DFT results

At the transition-state theory on r2SCAN+rVV10 level, the reaction C4H11OSi* → CH3* + C3H8OSi* at a full inhibitor layer of methoxytrimethylsilane (bound by SiMe3(OMe) → SiC4H11O* + ½ H2; 2.6 per nm²) on clean (110) surface of molybdenum (1.54 nm² supercell) (remark: this method missed its lab check on layers' densities and losses; a higher saddle may lie on the way; faster ways of decomposing weren't searched; other bonds change too; the product can fall back, so it assumes a further step that takes 1 s; the products may lie far above their lowest places; with estimated vibrations) shows a log10 of the net turnover frequency in s⁻¹ at 150 °C, neglecting competing reactions of 0.0, a log10 of the net turnover frequency in s⁻¹ at 250 °C, neglecting competing reactions of -0.1, a log10 of the net turnover frequency in s⁻¹ at 350 °C, neglecting competing reactions of -0.2 and a log10 of the net turnover frequency in s⁻¹ at 450 °C, neglecting competing reactions of -0.2.
At the transition-state theory on optB88-vdW//r2SCAN+rVV10 level, the reaction O-H* + HfCl4 → O-HfCl3* + HCl at a full inhibitor layer of aniline (bound by aniline + NH2* → C6H6N* + NH3; 3.8 per nm²), less one molecule per cell, on aminated monoclinic HfO2(001), with 3.8 bridging NH2 and 3.8 bridging OH per nm² (1.06 nm² cell, gas at 10 Pa) (remark: not checked against measurements; from a constrained structure, not a true saddle; the products lie above the transition state; the slab has a lower form; with estimated vibrations) shows a log10 of the net turnover frequency in s⁻¹ at 150 °C, neglecting competing reactions of 2.7, a log10 of the net turnover frequency in s⁻¹ at 250 °C, neglecting competing reactions of 4.0 and a log10 of the net turnover frequency in s⁻¹ at 350 °C, neglecting competing reactions of 4.1.
According to transition-state theory on ωB97M-V//r2SCAN+rVV10, the reaction Ru(EtCp)* + H2 → RuH* + EtCpH on amorphous Al2O3 with 7.2 OH per nm² after the reaction O-H* + Ru(EtCp)(NC4H4) → O-Ru(EtCp)* + pyrrole (1.11 nm² periodic slab, gas held at 10 Pa) (remark: not checked against measurements; from a constrained structure, not a true saddle; one patch of a glass that a learned potential made; the precursor's own reaction is doubtful; the reference surface relaxed to a lower form; the slab has a lower form; with estimated vibrations) has a log10 of the net turnover frequency in s⁻¹ at 150 °C, neglecting competing reactions of -33.3, a log10 of the net turnover frequency in s⁻¹ at 250 °C, neglecting competing reactions of -25.5, a log10 of the net turnover frequency in s⁻¹ at 350 °C, neglecting competing reactions of -20.2 and a log10 of the net turnover frequency in s⁻¹ at 450 °C, neglecting competing reactions of -16.4.
At the transition-state theory on optB88-vdW//r2SCAN+rVV10 level, the reaction [C3H9O3Si]* + HfCl4 → Cl* + [C3H9O3Si]HfCl3* at a full inhibitor layer of trimethoxy(propyl)silane (bound by Si(nPr)(OMe)3 → SiC6H15O3* + ½ H2; 1.4 per nm²), less one molecule per cell, on clean (0001) surface of cobalt (1.47 nm² periodic slab, gas held at 10 Pa) (remark: not checked against measurements; a higher saddle may lie on the way; from a constrained structure, not a true saddle; with estimated vibrations) shows a log10 of the net turnover frequency in s⁻¹ at 150 °C, neglecting competing reactions of 4.1, a log10 of the net turnover frequency in s⁻¹ at 250 °C, neglecting competing reactions of 3.9 and a log10 of the net turnover frequency in s⁻¹ at 350 °C, neglecting competing reactions of 3.7.
At the transition-state theory on rev-vdW-DF2//r2SCAN+rVV10 level, the reaction Hf(NMe2)4 → C8H23HfN4* + H* (by C-H scission; Hf(NMe2)4 = tetrakis(dimethylamido)hafnium) at a full inhibitor layer of (dimethylamino)trimethylsilane (bound by SiMe3(NMe2) → SiC5H14N* + ½ H2; 1.9 per nm²), less one molecule per cell, on bare Ir(111) (1.59 nm² cell, gas at 10 Pa) (remark: not checked against measurements; assumes that the H is carried off; with estimated vibrations) shows a log10 of the net turnover frequency in s⁻¹ at 150 °C, neglecting competing reactions of 3.3, a log10 of the net turnover frequency in s⁻¹ at 250 °C, neglecting competing reactions of 4.1 and a log10 of the net turnover frequency in s⁻¹ at 350 °C, neglecting competing reactions of 4.0.
At the transition-state theory on ωB97M-V//r2SCAN+rVV10 level, the reaction N-H* + Cu(dmap)2 → N-Cu(dmap)* + Hdmap (Cu(dmap)2 = bis(1-dimethylamino-2-propoxo)copper) on a-Si3N4 surface bearing 4.3 NH2 groups and 4.3 NH groups per nm² (2.33 nm² periodic slab, gas held at 10 Pa) (remark: r2SCAN+rVV10 missed its lab check on sticking probabilities; its edge-sharing tetrahedra may be unusually reactive; one patch of a glass that a learned potential made; the slab has a lower form) shows a log10 of the net turnover frequency in s⁻¹ at 150 °C, neglecting competing reactions of 1.8, a log10 of the net turnover frequency in s⁻¹ at 250 °C, neglecting competing reactions of 3.2, a log10 of the net turnover frequency in s⁻¹ at 350 °C, neglecting competing reactions of 2.6 and a log10 of the net turnover frequency in s⁻¹ at 450 °C, neglecting competing reactions of 1.9.
At the transition-state theory on optB88-vdW//r2SCAN+rVV10 level, the reaction Ru(EtCp)2 → Ru(EtCp)* + EtCp* (Ru(EtCp)2 = bis(ethylcyclopentadienyl)ruthenium) on clean (010) surface of orthorhombic NiSi (Pnma, b < a and b < c) (1.13 nm² periodic slab, gas held at 10 Pa) (remark: r2SCAN+rVV10 missed its lab check on sticking probabilities; a higher saddle may lie on the way; crowded by its periodic images; the adsorbed molecule has a nearly broken bond; the slab has a lower form) shows a log10 of the net turnover frequency in s⁻¹ at 150 °C, neglecting competing reactions of 4.2, a log10 of the net turnover frequency in s⁻¹ at 250 °C, neglecting competing reactions of 4.1, a log10 of the net turnover frequency in s⁻¹ at 350 °C, neglecting competing reactions of 4.1 and a log10 of the net turnover frequency in s⁻¹ at 450 °C, neglecting competing reactions of 4.1.
According to transition-state theory on HSE06-D3(BJ)//r2SCAN+rVV10, the reaction MoH(MeCp)(CO)(NO)* + H2 → MoH2(CO)(NO)* + MeCpH on Si(100)-(2×1), with one H on each dimer atom, carrying the product of Mo(MeCp)(CO)2(NO) → Mo(MeCp)(CO)(NO)* + CO (1.18 nm² periodic slab, gas held at 10 Pa) (remark: not checked against measurements; a lower path may exist; other bonds change too; the product can fall back, so it assumes a further step that takes 1 s) has a log10 of the net turnover frequency in s⁻¹ at 150 °C, neglecting competing reactions of -28.4, a log10 of the net turnover frequency in s⁻¹ at 250 °C, neglecting competing reactions of -21.7, a log10 of the net turnover frequency in s⁻¹ at 350 °C, neglecting competing reactions of -17.1 and a log10 of the net turnover frequency in s⁻¹ at 450 °C, neglecting competing reactions of -13.7.
At the transition-state theory on r2SCAN+rVV10 level, the reaction O-H* + Ru(tmm)(CO)3 → O-Ru(CO)3(tmm·H)* (Ru(tmm)(CO)3 = tricarbonyl(trimethylenemethane)ruthenium) at a full inhibitor layer of pyridine (bound by pyridine → C5H4N* + H*; 2.0 per nm²), less one molecule per cell, on a-MoO3 with 4.1 OH/nm² (Mo native oxide model) (1.46 nm² periodic slab, gas held at 10 Pa) (remark: not checked against measurements; a structure isn't fully relaxed; from a constrained structure, not a true saddle; one patch of a glass that a learned potential made; the product can fall back, so it assumes a further step that takes 1 s; with estimated vibrations) shows a log10 of the net turnover frequency in s⁻¹ at 150 °C, neglecting competing reactions of -2.8, a log10 of the net turnover frequency in s⁻¹ at 250 °C, neglecting competing reactions of -4.9 and a log10 of the net turnover frequency in s⁻¹ at 350 °C, neglecting competing reactions of -6.2.
According to transition-state theory on HSE06-D3(BJ)//r2SCAN+rVV10, the reaction O-[C10H23Si]* + MoO2Cl2 → O-MoOCl2(O[C10H23Si])* at a full inhibitor layer of (dimethylamino)dimethyl(octyl)silane (bound by SiMe2(nOct)(NMe2) + H* → SiC10H23* + C2H7N; 2.8 per nm²) on amorphous SiO2 with 4.1 OH per nm² (1.45 nm² cell, gas at 10 Pa) (remark: not checked against measurements; an unconfirmed saddle; one patch of a glass that a learned potential made; the product can fall back, so it assumes a further step that takes 1 s; the slab has a lower form; with estimated vibrations) has a log10 of the net turnover frequency in s⁻¹ at 250 °C, neglecting competing reactions of -15.5, a log10 of the net turnover frequency in s⁻¹ at 400 °C, neglecting competing reactions of -12.8 and a log10 of the net turnover frequency in s⁻¹ at 550 °C, neglecting competing reactions of -12.8.
According to transition-state theory on rev-vdW-DF2//r2SCAN+rVV10, the reaction Zr(NMe2)4 → Zr(NMe2)3* + NMe2* (Zr(NMe2)4 = tetrakis(dimethylamido)zirconium) at a full inhibitor layer of acetylacetone (enol) (bound by Hacac + OH* → C5H7O2* + H2O; 3.0 per nm²) on hydroxylated (-111) surface of monoclinic ZrO2, with 4.5 bridging OH groups per nm² (1.33 nm² periodic slab, gas held at 10 Pa) (remark: not checked against measurements; from a constrained structure, not a true saddle; the final products' energy is unknown; with estimated vibrations) has a log10 of the net turnover frequency in s⁻¹ at 150 °C, neglecting competing reactions of -51.9, a log10 of the net turnover frequency in s⁻¹ at 250 °C, neglecting competing reactions of -43.6 and a log10 of the net turnover frequency in s⁻¹ at 350 °C, neglecting competing reactions of -37.9.
At the transition-state theory on optB88-vdW//r2SCAN+rVV10 level, the reaction Mo(cht)(CO)3 → Mo(cht)(CO)2* + CO (Mo(cht)(CO)3 = tricarbonyl(cycloheptatriene)molybdenum) on amorphous WO3 with 4.1 OH/nm² (model of the native oxide on W) (1.46 nm² periodic slab, gas held at 10 Pa) (remark: r2SCAN+rVV10 missed its lab check on sticking probabilities; a structure isn't fully relaxed; one patch of a glass that a learned potential made; the path was followed in a higher electronic state) shows a log10 of the net turnover frequency in s⁻¹ at 150 °C, neglecting competing reactions of -8.8, a log10 of the net turnover frequency in s⁻¹ at 250 °C, neglecting competing reactions of -7.3, a log10 of the net turnover frequency in s⁻¹ at 350 °C, neglecting competing reactions of -6.2 and a log10 of the net turnover frequency in s⁻¹ at 450 °C, neglecting competing reactions of -5.4.
At the transition-state theory on r2SCAN+rVV10 level, the reaction WCl5 → WCl4* + Cl* at a full inhibitor layer of butanethiol (bound by BuSH → C4H9S* + ½ H2; 6.1 per nm²) on clean (110) surface of tungsten (1.48 nm² periodic slab, gas held at 10 Pa) (remark: not checked against measurements; from a constrained structure, not a true saddle; the adsorbed precursor is ionized, so this holds only at about one per cell; the inhibitors move aside, over an unknown barrier; the product can fall back, so it assumes a further step that takes 1 s; the top may be a constrained point on the way into the layer; with estimated vibrations) shows a log10 of the net turnover frequency in s⁻¹ at 250 °C, neglecting competing reactions of -20.1, a log10 of the net turnover frequency in s⁻¹ at 400 °C, neglecting competing reactions of -16.4 and a log10 of the net turnover frequency in s⁻¹ at 550 °C, neglecting competing reactions of -15.9.
At the transition-state theory on rev-vdW-DF2//r2SCAN+rVV10 level, the reaction HfCl4 → HfCl3* + Cl* at a full inhibitor layer of 3-hexyne (bound by hexyne → C6H9* + ½ H2; 3.2 per nm²) on distorted bare cubic TaN(100) surface (1.54 nm² periodic slab, gas held at 10 Pa) (remark: not checked against measurements; from a constrained structure, not a true saddle; its electronic state is in doubt; the ideal slab's distortion is peculiar to this cell; the inhibitors move aside, over an unknown barrier; the product can fall back, so it assumes a further step that takes 1 s; with estimated vibrations) shows a log10 of the net turnover frequency in s⁻¹ at 150 °C, neglecting competing reactions of -24.1, a log10 of the net turnover frequency in s⁻¹ at 250 °C, neglecting competing reactions of -22.2 and a log10 of the net turnover frequency in s⁻¹ at 350 °C, neglecting competing reactions of -20.9.
At the transition-state theory on optB88-vdW//r2SCAN+rVV10 level, the reaction [C6H17N2Si]* + CoCp2 → C5H5* + [C6H17N2Si]Co(C5H5)* (CoCp2 = bis(cyclopentadienyl)cobalt) at a full inhibitor layer of bis(dimethylamino)dimethylsilane (bound by SiMe2(NMe2)2 → SiC6H17N2* + ½ H2; 1.9 per nm²) on bare Ru(0001) (1.57 nm² cell, gas at 10 Pa) (remark: not checked against measurements; from a constrained structure, not a true saddle; the final products' energy is unknown; with estimated vibrations) shows a log10 of the net turnover frequency in s⁻¹ at 150 °C, neglecting competing reactions of -23.3, a log10 of the net turnover frequency in s⁻¹ at 250 °C, neglecting competing reactions of -19.0 and a log10 of the net turnover frequency in s⁻¹ at 350 °C, neglecting competing reactions of -16.1.
At the transition-state theory on rev-vdW-DF2//r2SCAN+rVV10 level, the reaction [C2H5O]* + Ru(tmm)(CO)3 → [C2H5O]Ru(tmm)(CO)2* + CO (Ru(tmm)(CO)3 = tricarbonyl(trimethylenemethane)ruthenium) at a full inhibitor layer of ethanol (bound by EtOH + OH* → C2H5O* + H2O; 5.7 per nm²), less one molecule per cell, on wurtzite CoO(0001) with 5.7 bridging OH per nm² (a model of cobalt's native oxide) (1.40 nm² cell, gas at 10 Pa) (remark: not checked against measurements; from a constrained structure, not a true saddle; other bonds change too; the final products' energy is unknown; this method nearly closes the oxide's gap; with estimated vibrations) shows a log10 of the net turnover frequency in s⁻¹ at 150 °C, neglecting competing reactions of -37.3, a log10 of the net turnover frequency in s⁻¹ at 250 °C, neglecting competing reactions of -30.3 and a log10 of the net turnover frequency in s⁻¹ at 350 °C, neglecting competing reactions of -25.5.
At the transition-state theory on rev-vdW-DF2//r2SCAN+rVV10 level, the reaction Mo(PhEt)2 → MoC8H10(H)* + C8H10* (addition of the surface's O-H to its PhEt ligand and its Mo, with what it took from the surface in brackets, in which further bonds part too; Mo(PhEt)2 = bis(ethylbenzene)molybdenum) on TiN(111), with a full layer of O in the places of the next N, and H on one O in three (1.62 nm² cell, gas at 10 Pa) (remark: this method missed its lab check on sticking probabilities; other bonds change too) shows a log10 of the net turnover frequency in s⁻¹ at 150 °C, neglecting competing reactions of -10.9, a log10 of the net turnover frequency in s⁻¹ at 250 °C, neglecting competing reactions of -9.1, a log10 of the net turnover frequency in s⁻¹ at 350 °C, neglecting competing reactions of -7.8 and a log10 of the net turnover frequency in s⁻¹ at 450 °C, neglecting competing reactions of -6.9.
According to transition-state theory on r2SCAN+rVV10, the reaction Ru(EtCp)2 → C14H17Ru* + H* (by C-H scission; Ru(EtCp)2 = bis(ethylcyclopentadienyl)ruthenium) at a full inhibitor layer of butyl(dimethylamino)dimethylsilane (bound by SiMe2(nBu)(NMe2) → SiC8H20N* + ½ H2; 1.3 per nm²) on clean (111) surface of copper (1.48 nm² periodic slab, gas held at 10 Pa) (remark: not checked against measurements; an unconfirmed saddle; assumes that the H is carried off; with estimated vibrations) has a log10 of the net turnover frequency in s⁻¹ at 150 °C, neglecting competing reactions of -11.0, a log10 of the net turnover frequency in s⁻¹ at 250 °C, neglecting competing reactions of -9.0 and a log10 of the net turnover frequency in s⁻¹ at 350 °C, neglecting competing reactions of -7.6.
According to transition-state theory on r2SCAN+rVV10, the reaction O-H* + Ta(NMe2)5 → O-Ta(NMe2)4* + HNMe2 (Ta(NMe2)5 = pentakis(dimethylamido)tantalum) on disordered RuO2 layer on Ru(0001), with 3.8 OH per nm² (a model of ruthenium's native oxide) (1.57 nm² cell, gas at 10 Pa) (remark: this method missed its lab check on sticking probabilities; a structure isn't fully relaxed; its electronic state is in doubt; one patch of a glass that a learned potential made) has a log10 of the net turnover frequency in s⁻¹ at 150 °C, neglecting competing reactions of 4.1, a log10 of the net turnover frequency in s⁻¹ at 250 °C, neglecting competing reactions of 4.1, a log10 of the net turnover frequency in s⁻¹ at 350 °C, neglecting competing reactions of 4.0 and a log10 of the net turnover frequency in s⁻¹ at 450 °C, neglecting competing reactions of 4.0.
According to transition-state theory on rev-vdW-DF2//r2SCAN+rVV10, the reaction Ru(tmm)(CO)3 → Ru(tmm)(CO)2* + CO (Ru(tmm)(CO)3 = tricarbonyl(trimethylenemethane)ruthenium) at a full inhibitor layer of aniline (bound by aniline + OH* → C6H6N* + H2O; 3.3 per nm²), less one molecule per cell, on (0001)-oriented hexagonal La2O3 with a hydroxyl-terminated surface carrying 10.0 OH sites per nm² (1.20 nm² periodic slab, gas held at 10 Pa) (remark: not checked against measurements; the slab has a lower form; the surface has many forms, and lower ones may exist; with estimated vibrations) has a log10 of the net turnover frequency in s⁻¹ at 150 °C, neglecting competing reactions of -17.9, a log10 of the net turnover frequency in s⁻¹ at 250 °C, neglecting competing reactions of -14.7 and a log10 of the net turnover frequency in s⁻¹ at 350 °C, neglecting competing reactions of -12.6.
According to transition-state theory on r2SCAN+rVV10, the reaction MoO2Cl2 → MoO2Cl* + Cl* at a full inhibitor layer of butylphosphonic acid (bound by BuPO3H2 → PC4H10O3* + ½ H2; 4.8 per nm²) on clean (111) surface of platinum (1.67 nm² periodic slab, gas held at 10 Pa) (remark: not checked against measurements; from a constrained structure, not a true saddle; the product can fall back, so it assumes a further step that takes 1 s; the top may be a constrained point on the way into the layer; with estimated vibrations) has a log10 of the net turnover frequency in s⁻¹ at 250 °C, neglecting competing reactions of -10.7, a log10 of the net turnover frequency in s⁻¹ at 400 °C, neglecting competing reactions of -11.3 and a log10 of the net turnover frequency in s⁻¹ at 550 °C, neglecting competing reactions of -11.6.
According to transition-state theory on rev-vdW-DF2//r2SCAN+rVV10, the reaction Hf(NMe2)4 → C8H23HfN4* + H* (by C-H scission; Hf(NMe2)4 = tetrakis(dimethylamido)hafnium) at a full inhibitor layer of butanethiol (bound by BuSH → C4H9S* + H*; 2.5 per nm²) on bare TiC(100) (1.21 nm² cell, gas at 10 Pa) (remark: not checked against measurements; an unconfirmed saddle; the product can fall back, so it assumes a further step that takes 1 s; with estimated vibrations) has a log10 of the net turnover frequency in s⁻¹ at 150 °C, neglecting competing reactions of -21.4, a log10 of the net turnover frequency in s⁻¹ at 250 °C, neglecting competing reactions of -20.9 and a log10 of the net turnover frequency in s⁻¹ at 350 °C, neglecting competing reactions of -20.5.